Within r²SCAN, V_O in the m-HfO2(010)/Mo(110) stack (two Mo(110) electrodes, O excess of 5.6 nm⁻²) (7.3 Å from the electrode's outer plane at interface 1, in the monoclinic HfO2, at a site bonded to 3 Hf, 9.4×10¹³ per cm²) (remark: one site in one model; not checked against measurements) is found to have a formation energy at the metal gate Fermi level, chemical potential from O2 molecules of 6.77 eV, an oxygen scavenging energy of this site, with the O ending as an interstitial in the electrode interior (negative = favorable) of 5.91 eV and a reaction energy for moving this site's oxygen atom to the nearer interface (negative = exothermic) of 2.87 eV.
Within LAK, an nitrogen vacancy in a TiN(001)/m-ZrO2(010)/TiN(001) electrode stack (in the electrode's outer plane at interface 1, at a site bonded to 5 Ti, 9.2×10¹³ per cm²) (remark: one site in one model; not checked against measurements) is found to have a formation energy at the metal gate Fermi level, chemical potential from N2 molecules of 2.89 eV.
V_O in a TaN(001)/a-Al2O3/TaN(001) stack (2.1 Å from the electrode's outer plane at interface 2, at a site bonded to 3 Al + 1 Ta, 8.0×10¹³ per cm²) was studied in HSE06 (remark: one site in one model; the defect moves or rebonds away from this site; not checked against measurements), where its formation energy at the metal gate Fermi level, chemical potential from O2 molecules equals 4.26 eV and its reaction energy for moving this site's oxygen atom to the nearer interface (negative = exothermic) equals -1.05 eV.
Within LAK, an O vacancy in a stack of amorphous HfO2 between Ti3AlC(001) electrodes (1.8 Å from the electrode's outer plane at interface 1, at a site bonded to 1 Al + 2 Hf, 7.2×10¹³ per cm²) (remark: one site in one model; far spins add noise; not checked against measurements) is found to have a formation energy at the metal gate Fermi level, chemical potential from O2 molecules of 5.58 eV, an oxygen scavenging energy of this site, with the O ending as an interstitial in the electrode interior (negative = favorable) of 1.51 eV, an E_scav(O), this site → pre-existing V_C in the electrode (negative = exothermic) of 0.12 eV and a reaction energy for moving this site's oxygen atom to the nearer interface (negative = exothermic) of 0.87 eV.